First-principles data

compound, system, method, remark, result
amorphous InGaZnO4 of low density (5.53 g/cm³), "In atom (bonded to 5 O at 2.05 to 2.30 Å), defect-free, quenched sample 2", r2SCAN with semicore states, "such values missed their lab check, which had only other elements; a learned potential made the glass", ¹¹⁵In NMR quadrupolar coupling parameter C_Q -219 MHz
Cl-covered α-cristobalite SiO₂(101) (Cl coverage 4.9 nm⁻²), "HfCl4 adsorbed, 1.63 nm² of surface per supercell", r2SCAN+rVV10, -, closest approach of the molecule's Hf to any surface Cl atom 3.11 Å; total Bader charge of the adsorbed molecule -0.01 e
clean Ru(0001) surface, "reaction [C2H5S]* + Hf(NMe2)4 → NMe2* + [C2H5S]Hf(NMe2)3 (Hf(NMe2)4 = tetrakis(dimethylamido)hafnium) at a full inhibitor layer of ethanethiol (bound by EtSH → C2H5S* + ½ H2; 6.3 per nm²), 1.57 nm² of surface per supercell", r2SCAN+rVV10, "not checked against measurements; an inhibitor lifts off the surface, over an unknown barrier; from a constrained structure, not a true saddle", E_TS − E(separated reactants) 4.13 eV; activation energy from the adsorbed state 4.82 eV
atomic hydrogen adsorbed on molybdenum (110) with SiCl preadsorbed at 7.1 per nm², slab area 1.12 × 10⁻¹⁴ cm² per cell, rev-vdW-DF2, this method missed its lab check on clean surfaces, "formation energy with H₂(g) as the reference state -0.23 eV; change in adsorbate binding energy from the clean surface (positive = weakened, negative = strengthened) 0.47 eV"